{"formula": "cubic diamond (carbon)", "case": "single vacancy (V_C), charge -2, spin 1, about C3v symmetry, nucleus: C with 4 C at 1.54 to 1.55 Å, 2.45 Å from the atom with the most spin, mean of 6 alike", "xc": "r2SCAN on HSE06 geometries", "remark": "in a test radical the isotropic part was over 25% off the all-electron value", "A_iso(¹³C) [MHz]": 16.3, "dipolar part of the ¹³C hyperfine interaction, (A∥ − A_iso)/2 [MHz]": 1.96}
{"formula": "4H-SiC", "sg": "P63mc", "case": "B on Si's site next to interstitial O, 4H polytype, charge 0, spin 1/2, on the hexagonal site of Si, about C1 symmetry, nucleus: C with 3 Si at 1.82 to 1.86 Å, with the most spin", "xc": "DD-PBE0 on HSE06 geometries", "A_iso(¹³C) [MHz]": 81.2, "dipolar part of the ¹³C hyperfine interaction, (A∥ − A_iso)/2 [MHz]": 61.9, "Voronoi spin population of the atom [electrons]": 0.658}